DFT results

We ran LDA on beta-tin silicon and found that its in-plane ρ_0 × λ (⊥ c) is 6.135 10⁻¹⁶ Ω m² and its ρ × λ parallel to the c axis is 6.112 10⁻¹⁶ Ω m². When trigonal TaMoC2 (space group #164) (at the lattice parameters of TaNbC2) is calculated with PBE, the in-plane ρ_0 × λ (⊥ c) is 12.81 10⁻¹⁶ Ω m² and the ρ × λ parallel to the c axis is 7.504 10⁻¹⁶ Ω m². When NiCu3 (space group I4/mmm) is calculated with PBE, the in-plane ρ_0 × λ (⊥ c) is 9.038 10⁻¹⁶ Ω m² and the ρ × λ parallel to the c axis is 7.707 10⁻¹⁶ Ω m². When rhombohedral PtSnO2 (space group #166) is calculated with PBEsol, the in-plane ρ_0 × λ (⊥ c) is 10.42 10⁻¹⁶ Ω m² and the ρ × λ parallel to the c axis is 42.80 10⁻¹⁶ Ω m². We ran PBE on hexagonal RuIr (space group #187) and found that its in-plane ρ_0 × λ (⊥ c) is 5.085 10⁻¹⁶ Ω m² and its ρ × λ parallel to the c axis is 4.715 10⁻¹⁶ Ω m². We ran PBEsol on TaPbSe2 (space group P-6m2) (at 2 GPa) and found that its in-plane ρ_0 × λ (⊥ c) is 13.57 10⁻¹⁶ Ω m² and its ρ × λ parallel to the c axis is 54.44 10⁻¹⁶ Ω m². We ran PBEsol on WC-type molybdenum phosphide (under 3 GPa pressure) and found that its in-plane ρ_0 × λ (⊥ c) is 12.33 10⁻¹⁶ Ω m² and its ρ × λ parallel to the c axis is 8.854 10⁻¹⁶ Ω m². We ran PBE+D3(BJ) on rhombohedral MoCl (space group #166) and found that its in-plane ρ_0 × λ (⊥ c) is 9.837 10⁻¹⁶ Ω m² and its ρ × λ parallel to the c axis is 69.93 10⁻¹⁶ Ω m². When tetragonal RuNiAl2 (space group #123) is calculated with PBEsol, the in-plane ρ_0 × λ (⊥ c) is 10.45 10⁻¹⁶ Ω m² and the ρ × λ parallel to the c axis is 17.48 10⁻¹⁶ Ω m². When moncheite (platinum ditelluride) is calculated with PBE+D3(BJ), the in-plane ρ_0 × λ (⊥ c) is 14.89 10⁻¹⁶ Ω m² and the ρ × λ parallel to the c axis is 16.86 10⁻¹⁶ Ω m². We ran PBEsol on hexagonal TiWN2 (space group #187) and found that its in-plane ρ_0 × λ (⊥ c) is 27.32 10⁻¹⁶ Ω m² and its ρ × λ parallel to the c axis is 73.86 10⁻¹⁶ Ω m². We ran PBE on CaC2-type lanthanum dicarbide and found that its in-plane ρ_0 × λ (⊥ c) is 14.59 10⁻¹⁶ Ω m² and its ρ × λ parallel to the c axis is 9.770 10⁻¹⁶ Ω m². When Lu (space group P63/mmc) is calculated with PBEsol, the in-plane ρ_0 × λ (⊥ c) is 13.36 10⁻¹⁶ Ω m² and the ρ × λ parallel to the c axis is 5.861 10⁻¹⁶ Ω m². When MoSi2-type Au2Al is calculated with PBEsol, the in-plane ρ_0 × λ (⊥ c) is 9.846 10⁻¹⁶ Ω m² and the ρ × λ parallel to the c axis is 14.01 10⁻¹⁶ Ω m². We ran PBEsol on rhombohedral PtAgCu2 (space group #160) (at the lattice parameters of NiAgCu2) and found that its in-plane ρ_0 × λ (⊥ c) is 7.153 10⁻¹⁶ Ω m² and its ρ × λ parallel to the c axis is 11.33 10⁻¹⁶ Ω m². When hexagonal CuCo (space group #187) is calculated with PBE, the in-plane ρ_0 × λ (⊥ c) is 5.708 10⁻¹⁶ Ω m², the ρ × λ parallel to the c axis is 9.499 10⁻¹⁶ Ω m², the polycrystalline Poisson's ratio ν (Hill average) is 0.328, the isotropic aggregate V_P is 5.343 km s⁻¹, the speed of sound (shear waves, polycrystal) is 2.701 km s⁻¹ and the elastic Debye temperature θ_D is 399.7 K. When 1T-titanium ditelluride (space group #164) is calculated with PBE+D3(BJ), the in-plane ρ_0 × λ (⊥ c) is 15.94 10⁻¹⁶ Ω m² and the ρ × λ parallel to the c axis is 46.66 10⁻¹⁶ Ω m². We ran PBE+D3(BJ) on 1T-tantalum diselenide (space group #164) and found that its in-plane ρ_0 × λ (⊥ c) is 11.28 10⁻¹⁶ Ω m², its ρ × λ parallel to the c axis is 28.24 10⁻¹⁶ Ω m² and its ΔE relative to 2H is 9.66 meV/atom. When hcp potassium is calculated with PBEsol, the in-plane ρ_0 × λ (⊥ c) is 21.71 10⁻¹⁶ Ω m², the ρ × λ parallel to the c axis is 21.74 10⁻¹⁶ Ω m² and the E − E_bcc is 2.11 meV/atom. We ran PBEsol on Fe2CoNi (space group P-6m2) and found that its in-plane ρ_0 × λ (⊥ c) is 4.911 10⁻¹⁶ Ω m² and its ρ × λ parallel to the c axis is 8.870 10⁻¹⁶ Ω m². We ran PBE on rhombohedral HgIn (space group #166) and found that its in-plane ρ_0 × λ (⊥ c) is 10.01 10⁻¹⁶ Ω m² and its ρ × λ parallel to the c axis is 8.397 10⁻¹⁶ Ω m². When hcp zirconium (under 4 GPa pressure) is calculated with PBEsol, the in-plane ρ_0 × λ (⊥ c) is 13.58 10⁻¹⁶ Ω m² and the ρ × λ parallel to the c axis is 8.728 10⁻¹⁶ Ω m². We ran PBE on L10 titanium aluminide and found that its in-plane ρ_0 × λ (⊥ c) is 8.344 10⁻¹⁶ Ω m² and its ρ × λ parallel to the c axis is 10.56 10⁻¹⁶ Ω m². We ran PBEsol on trigonal HfMoSi (space group #156) and found that its in-plane ρ_0 × λ (⊥ c) is 11.01 10⁻¹⁶ Ω m² and its ρ × λ parallel to the c axis is 25.86 10⁻¹⁶ Ω m².